Computed values

Within r²SCAN with a full core hole, an O atom (neighbours Ga at 1.81 Å (which has 4 O), Ga at 1.82 Å (4 O), Zn at 2.00 Å (4 O); 2.37 Å from the defect) at an O vacancy (charge +2; the missing O was bonded to 1 In, 1 Ga and 1 Zn; nearest metals Zn at 2.0 Å, In at 2.3 Å, Ga at 2.5 Å, Zn at 3.1 Å and In at 3.3 Å) in non-crystalline InGaZnO<sub>4</sub> formed by cooling at 270 kelvin per picosecond (remark: such values missed their lab check; a learned potential made the glass) is found to have a defect-induced shift of the same atom's O K-edge onset of 0.23 eV and an O K-edge NEXAFS centroid shift referenced to the same atom without the defect of 0.20 eV.
The etch step (*Ge)2(*SiH)GeH + H2O(g) → (*Ge)2GeH(OH) + *SiH2 (H2O breaking the Ge-Si dimer bond) on Si0.5Ge0.5(100)-(2×1), with one H on each dimer atom (1.22 nm² cell) was studied in r²SCAN+rVV10 (remark: one random arrangement of the alloy), where its zero-point energy contribution to the activation energy from the adsorbed state equals -0.01 eV, its zero-point energy correction to the transition-state energy, relative to the separated reactants equals 0.04 eV, its ZPE correction to the adsorption energy before reaction equals 0.05 eV and its ZPE correction to the reaction energy (separated reactants → product) equals -0.01 eV.
An N atom (in C6H18N3Sn; bonded to 2 C and Sn, and to Ru of the surface; one of 2 alike) of reacted Sn(NMe2)4 (split into C6H18N3Sn (on Ru) and C2H6N (on Ru)) on pristine Ru(0001) (coverage = 0.99/nm2) was studied in r²SCAN on r²SCAN+rVV10 geometries (remark: other products may be lower), where its Bader charge on N in the ground state equals -1.19 e, its QTAIM charge of N in the presence of the core hole, including the hole's charge equals -1.18 e and its ΔN<sub>Bader</sub> of the adsorbate (core-hole state minus ground state, overestimates charge transfer) equals 0.68.
Within LDA on r²SCAN+rVV10 geometries, the 180° domain boundary on (10-10) in wurtzite MgS (zigzag IDB*, +3% biaxial strain in the c-plane) (remark: not checked against measurements) is found to have an areal energy density of the domain wall of 64.4 mJ/m² and a DW migration barrier (whole wall, one step) of 102.9 mJ/m².
Within RPBE, adsorbed Pt cluster of size n = 5 on Mo(110) (lowest-energy geometry found, no chemical reaction with the support) (remark: the same calculation in r2SCAN+rVV10 missed its lab check) is found to have a per-atom dissociation energy of the supported cluster into isolated adatoms of 0.08 eV, a reaction energy for cluster(N) → cluster(N−1) + isolated adatom, all adsorbed of 0.19 eV, an E<sub>f</sub>/atom, referenced to the bulk metal of -0.94 eV, a binding energy per atom relative to free atoms (positive = bound) of 5.77 eV and a reaction energy for dissociation into adsorbed fragments of 3 and 2 atoms of 0.36 eV.
Within r²SCAN with HSE06 band edges, a scandium-on-zirconium substitution in zirconia (ZrO<sub>2</sub>) [P4<sub>2</sub>/nmc] (remark: less sure for a partly filled d or f shell; the host's gap may be too narrow; this method missed its lab check) is found to have a (+/-) transition level above the valence band of 1.38 eV and a (+/-) transition level below the conduction band of 4.33 eV.
the gas-phase reaction AlCpCl2 → AlCpCl + Cl was studied in CCSD(T)//PBE0-D3(BJ) (remark: not checked against measurements), where its DH_298 (bond dissociation enthalpy) equals 468.3 kJ/mol.
The reaction Ru(PhEt)(Et-chd) → Ru(PhEt)* + Et-chd* (Ru(PhEt)(Et-chd) = (1-ethyl-1,4-cyclohexadiene)(ethylbenzene)ruthenium) at a full inhibitor layer of butanal (bound by butanal → C4H7O* + ½ H2; 5.6 per nm²), less one molecule per cell, on bare (100) face of TiN (cell footprint 1.78 nm², gas pressure set to 10 Pa) was studied in transition-state theory on r²SCAN+rVV10 (remark: not checked against measurements; a structure isn't fully relaxed; from a constrained structure, not a true saddle; with estimated vibrations), where its log10 of the pre-exponential factor for the reaction from the adsorbed state in s⁻¹ at 250 °C equals 13.9 and its decadic logarithm of the rate coefficient in s⁻¹ for reaction out of the adsorbed state at 250 °C equals -33.9.
Within DFT (r2SCAN), a nitrogen-on-oxygen substitution neighboring a lithium interstitial in alpha-quartz silica [P3<sub>2</sub>21] (charge +1, C1 symmetry, local vibrational mode: the only one, in a phonon gap) (remark: its lab check passed, but had no case like this) is found to have a harmonic vibrational frequency of 997 cm⁻¹, a localised-mode wavenumber in the harmonic approximation for ¹⁵N rather than ¹⁴N on the defect's N site of 983 cm⁻¹ and a harmonic LVM frequency (one oxygen close to the defect as ¹⁸O instead of ¹⁶O) of 969 cm⁻¹.
Within DD-r²SCAN, a carbon interstitial in baddeleyite-type hafnium oxide (overall spin moment 1 μB when the defect charge is +3, 0 μB when it is +2, metastable arrangement when it is +2) (remark: one charge is never the lowest (negative U); the host also self-traps holes; such barriers missed their lab check, and real ones can be far lower) is found to have a ΔE<sub>b</sub> for hole capture, q = +2 (classical, from potential energy curves along the configuration coordinate) of 0.14 eV and a Marcus barrier height for hole trapping at the defect with charge +2 of 0.11 eV.
An O atom (bonded to 3 In and 1 Zn; 2.97 Å from the defect) at an O vacancy holding one H (charge +1; as H on metal; the missing O was bonded to 4 In; nearest metals In at 1.9 Å, In at 2.2 Å, In at 2.5 Å, Zn at 2.9 Å and In at 2.9 Å) in amorphous oxide of In and Zn in the atomic ratio 1:2 was studied in DFT (r2SCAN) (remark: not checked against measurements; a learned potential made the glass; without the cell's charged background, about 0.2 eV higher per unit of positive charge; with the core hole its sign may differ), where its O 1s XPS binding energy shift (initial-state approximation) referenced to the mean of all O sites in the defect-free film equals 0.25 eV and its initial-state O 1s core-level binding energy shift relative to the same atom in the defect-free structure equals 0.06 eV.
An O atom (of a hydroxyl; neighbours Zn at 1.96 Å (which has 4 O), In at 2.10 Å (5 O); H at 0.975 Å; 0.97 Å from the defect) at interstitial H (charge -1; as a hydroxyl; nearest metals Zn at 2.4 Å, Zn at 2.5 Å, In at 2.5 Å, In at 2.9 Å and In at 3.3 Å) in In-Ga-Zn oxide (amorphous, 5:1:3 metal atomic ratio) was studied in LAK on r²SCAN geometries (remark: such values missed their lab check; a learned potential made the glass; it may ionize in a larger cell; metals trap two of the electrons, and in HSE06 such forms are almost never as stable as charge +1; includes a lasting rearrangement of the glass), where its ¹⁷O C_Q equals -6.76 MHz and its asymmetry parameter η of the electric field gradient tensor equals 0.49.